Compound	Method	Remark	Result
the reaction Ti(N(CH3)2)3(NH3)(Cp)* → Ti(N(CH3)2)2(NH3)(Cp)* + N(CH3)2* on N/Ti-terminated TiN(100)	harmonic transition-state theory on rev-vdW-DF2	this method missed its lab check on barriers; only an estimate, as no saddle converged	log10 of the forward rate constant in s⁻¹ (200 °C) -0.5; log10 of the forward rate constant in s⁻¹ (300 °C) 2.0; log10 of the forward rate constant in s⁻¹ (400 °C) 3.7; log10 of the backward rate constant in s⁻¹ (300 °C, per site at unit coverages) -4.5
loss of one H atom from adsorbed CH3C(CH3)NCCH3 to the surface, forming CH3C(CH2)NCCH3* and H*, on Al-terminated CuAl2(001) (θ phase)	harmonic transition-state theory on RPBE//rev-vdW-DF2	-	log10 of the forward rate constant in s⁻¹ (200 °C) 2.2; log10 of the forward rate constant in s⁻¹ (300 °C) 4.0; log10 of the forward rate constant in s⁻¹ (400 °C) 5.3; log10 of the backward rate constant in s⁻¹ (300 °C, per site at unit coverages) 6.0
CCH2CHC* + O* → CCHCHC* + OH* step on the (211) surface of Rh	harmonic transition-state theory on RPBE//rev-vdW-DF2	-	log10 of the forward rate constant in s⁻¹ (200 °C, per site at unit coverages) 3.2; log10 of the forward rate constant in s⁻¹ (300 °C, per site at unit coverages) 4.9; log10 of the forward rate constant in s⁻¹ (400 °C, per site at unit coverages) 6.1; log10 of the backward rate constant in s⁻¹ (300 °C, per site at unit coverages) 1.7
Ru(0001): C2H2* → 2 CH*	harmonic transition-state theory on rev-vdW-DF2	this method missed its lab check on barriers	log10 of the forward rate constant in s⁻¹ (200 °C) 4.7; log10 of the forward rate constant in s⁻¹ (300 °C) 6.2; log10 of the forward rate constant in s⁻¹ (400 °C) 7.2; log10 of the backward rate constant in s⁻¹ (300 °C, per site at unit coverages) 2.1; log10 of the reaction probability per collision from the gas (300 °C) 0.0